DFT results

crystal; space group; theory; result; experimental value
Cs2ScInF6; Fm-3m; HSE06; theoretical band gap 5.17 eV; -
CaF2; Pmc21; PBE+D3(BJ); theoretical lowest direct bandgap 6.621 eV; CaF2 (fluorite, Fm-3m): smallest direct gap 11.7 eV (single crystal, Γ15-Γ1 interband transition, above exciton peak, reflection spectra)